crystal & space group & case & theory & remark & defect formation enthalpy ΔHf [eV] \\
\hline
hexagonal SnZr₃Te₈ & P6₃mc & neutral Zr monovacancy, 24-atom supercell, referenced to the pure elements & SevenNet-l3i5 (machine-learned potential) & - & 2.71 \\
trigonal Al₂ScN₃ & P3m1 & neutral Sc monovacancy (site 2 of 2), 48-atom supercell, referenced to the pure elements & r2SCAN & - & 9.45 \\
La5Ru3Ga2 & I213 & neutral Ru-on-La antisite (4-fold site), 40-atom cell, from the pure elements & optPBE-vdW & doubtful: it includes the strain energy of another functional's geometry & 1.97 \\
Zr2VSi2 & P4/mbm & neutral Zr vacancy, 30-atom cell, from the pure elements & r2SCAN & - & 4.60 \\
KAuCdSe2 & P-1 & neutral Au interstitial, 30-atom cell, from the pure elements & r2SCAN+SOC & doubtful: it includes the strain energy of another functional's geometry & 1.81 \\
triclinic Hg₃Cd₃SeTe₅ & P1 & neutral Hg monovacancy (next to 4 Te), 24-atom supercell, referenced to the pure elements & PBEsol+D3 & - & 1.52 \\
tetragonal V₅B₂Ge & I4/mcm & neutral vanadium monovacancy (14-fold site), 32-atom supercell, referenced to the pure elements & PBEsol & - & 3.66 \\
tetragonal PdRuYSi₂ & I4̄m2 & neutral antisite Y on the Ru sublattice, 25-atom supercell, referenced to the pure elements & PET-MAD-S 1.6 (machine-learned potential) & - & 2.04 \\
monoclinic Nb₂Ta₄HfC₇ & C2/m & neutral antisite Ta on the Nb sublattice, 28-atom supercell, referenced to the pure elements & PBEsol & - & -0.11 \\
trigonal BaSbAsO₆ & P312 & neutral As self-interstitial, 27-atom supercell, referenced to the pure elements & PBEsol & - & 3.62 \\
orthorhombic Nb₅B₂As & Fmmm & neutral antisite B on the As sublattice, 32-atom supercell, referenced to the pure elements & HSE06 & doubtful: it includes the strain energy of another functional's geometry & 1.78 \\
trigonal ordered Cd₀.₅Zn₀.₅S₀.₂₅Se₀.₇₅ & P3m1 & neutral H in an interstitial position, 32-atom supercell, referenced to the pure elements & mBEEF & doubtful: it includes the strain energy of another functional's geometry & 2.51 \\